Simulation summary

compound & space group & system & functional & calculated largest energy gap near the Fermi level [eV] & calculated HOMO-LUMO energy gap ΔE$_{HL}$ [eV] \\
\hline
rhombohedral BaCN$_{2}$ & - & Al replacing C, 1/12 substitution & DFT-PBEsol & 2.337 & 0.000 \\
K$_{5}$CuSb$_{2}$ & R$\bar{3}$m, rhombohedral & - & DFT-r2SCAN & 1.279 & 1.279 \\
CaMgAsO$_{4}$F & C2/c, monoclinic & - & HSE03 & 6.047 & 6.047 \\
Al$_{6}$Ge$_{5}$ & R$\bar{3}$c, rhombohedral & - & DD-RSH-CAM & 0.612 & 0.612 \\